tetragonal Li2MnTiO4 in I-4m2, no. 119 / r2SCAN+U / site magnetic moment (max.) 4.05 μB / saturation magnetization 0.00 T / energy of the lowest non-ferromagnetic order relative to the ferromagnetic state -40 meV per magnetic atom
RbNi2O4 in R-3m / r2SCAN+U / site magnetic moment (max.) 1.65 μB / saturation magnetization 0.00 T / energy of the lowest non-ferromagnetic order relative to the ferromagnetic state -2 meV per magnetic atom
cubic ZrTaRu2 in Fm-3m, no. 225 / r2SCAN meta-GGA (remark: the magnetic order is undecided) / site magnetic moment (max.) 0.22 μB / saturation magnetization 0.06 T / absolute spin polarisation at the Fermi level 46 % / energy of the lowest non-ferromagnetic order relative to the ferromagnetic state 1 meV per magnetic atom
tetragonal K2OsI6 in I4/mmm, no. 139 / r2SCAN+rVV10 / site magnetic moment (max.) 1.21 μB / saturation magnetization 0.00 T / energy of the lowest non-ferromagnetic order relative to the ferromagnetic state -26.9 meV per magnetic atom
EuNiIn2 in Cmcm / r2SCAN meta-GGA / site magnetic moment (max.) 6.78 μB / saturation magnetization 0.93 T / absolute spin polarisation at the Fermi level 47 % / energy of the lowest non-ferromagnetic order relative to the ferromagnetic state 15 meV per magnetic atom
orthorhombic NbVB in Cmcm, no. 63 / r2SCAN meta-GGA (remark: the magnetic order is undecided) / site magnetic moment (max.) 0.27 μB / saturation magnetization 0.00 T / absolute spin polarisation at the Fermi level 0.0 % / energy of the lowest non-ferromagnetic order relative to the ferromagnetic state 0.0 meV per magnetic atom
trigonal Ni2PdCl6 in P-3m1, no. 164 / r2SCAN meta-GGA (remark: the magnetic order is undecided) / site magnetic moment (max.) 1.60 μB / saturation magnetization 0.00 T
YbNiBeSi2 in I-4m2 / r2SCAN meta-GGA / site magnetic moment (max.) 0.34 μB / saturation magnetization 0.00 T / absolute spin polarisation at the Fermi level 0.0 % / energy of the lowest non-ferromagnetic order relative to the ferromagnetic state -2.7 meV per magnetic atom
cubic YbVO4 in F-43m, no. 216 / DFT-LDA / site magnetic moment (max.) 0.79 μB / saturation magnetization 0.07 T / absolute spin polarisation at the Fermi level 100 % / energy of the lowest non-ferromagnetic order relative to the ferromagnetic state 23 meV per magnetic atom
orthorhombic KTiCl3 in Pnma, no. 62 / r2SCAN meta-GGA / site magnetic moment (max.) 1.39 μB / saturation magnetization 0.00 T / energy of the lowest non-ferromagnetic order relative to the ferromagnetic state -156 meV per magnetic atom
monoclinic MgMn3Fe8O16 in Pm, no. 6 / r2SCAN+U / site magnetic moment (max.) 3.97 μB / saturation magnetization 0.57 T / energy of the lowest non-ferromagnetic order relative to the ferromagnetic state -190 meV per magnetic atom
La3Sn2Si in Cmcm / r2SCAN meta-GGA (remark: the magnetic order is undecided) / site magnetic moment (max.) 0.20 μB / saturation magnetization 0.04 T / absolute spin polarisation at the Fermi level 1 % / energy of the lowest non-ferromagnetic order relative to the ferromagnetic state 1 meV per magnetic atom
orthorhombic LiMnNbO4 in Imma, no. 74 / r2SCAN+U / site magnetic moment (max.) 4.00 μB / saturation magnetization 0.00 T / energy of the lowest non-ferromagnetic order relative to the ferromagnetic state -13 meV per magnetic atom
Ni2FeF6 in P42/mnm / r2SCAN+U / site magnetic moment (max.) 3.47 μB / saturation magnetization 0.00 T / energy of the lowest non-ferromagnetic order relative to the ferromagnetic state -19 meV per magnetic atom
Gd6MnSn2 in P-62m / DFT (PBE) / site magnetic moment (max.) 7.32 μB / saturation magnetization 1.99 T / absolute spin polarisation at the Fermi level 16 %
monoclinic SrLaVTcO6 in Pc, no. 7 / r2SCAN+U / site magnetic moment (max.) 1.55 μB / saturation magnetization 0.10 T / energy of the lowest non-ferromagnetic order relative to the ferromagnetic state -139 meV per magnetic atom